Crystal & Case & Functional & Remark & Result \\
\hline
gas-phase electron-impact dissociative ionization AlCl(AsH3) + e⁻ → AsH3⁺ + AlCl + 2e⁻ & - & B2GP-PLYP-D3(BJ)//ωB97X-D3(BJ) & not checked against measurements & thermochemical reaction threshold ΔE(0 K) 9.76 eV \\
m-Hf0.5Zr0.5O2 (space group P21/c) with substitutional Al at 12.5% and Ti at 6.25% of cation sites plus charge-compensating vacancies at 3.12% of O sites & zero external stress, random alloy modelled by one Hf13Zr13Al4Ti2O62 SQS & HSE06 on r²SCAN+rVV10 geometries & not checked against measurements; a more distorted form of the stress-free polar phase is lower & energy relative to the polar orthorhombic Pca2_1 phase -75.1 meV per formula unit \\
non-crystalline SiO2 with free OH at an areal density of 1.4 nm⁻² & etch step (*O)3Si(OH) + HF(g) + HF(g) → (*O)2SiF(OH) + *OH + HF(g) (HF breaking the Si-O back bond, with a second HF as the proton's relay), reacting Si initially has O nearest neighbors at 1.62, 1.64, 1.64 and 1.66 Å and loses its bond to the one at 1.66 Å, 1.45 nm² cell & r²SCAN+rVV10 & not checked against measurements; one patch of a glass that a learned potential made; one site of one small amorphous model; other bonds change too; the surface is metastable, as it has a lower form & reaction energy from separated reactants to separated products -2.25 eV; ΔE (separated reactants → adsorbed products) -2.87 eV; desorption energy E_des of the volatile product 0.63 eV \\
step from cyclo[CH2CH2CHCHCH2CHCHCH]* and O* (initial state) to cyclo[CH2CHCHCHCH2CHCHCH]* and OH* (final state) on the Rh(111) facet & - & optB88-vdW//rev-vdW-DF2 & the same calculation in rev-vdW-DF2 missed its lab check; a lower path, on which other bonds change too, may exist & Ea relative to separately adsorbed reactants 1.28 eV \\